Computed values

Compound & Space group & Theory & Volume [Å³/atom] \\
\hline
TlGa(SeO$_4$)$_2$ & C2/m, monoclinic & r2SCAN meta-GGA & 15 \\
VWIr3 & P-1 & r2SCAN meta-GGA & 14 \\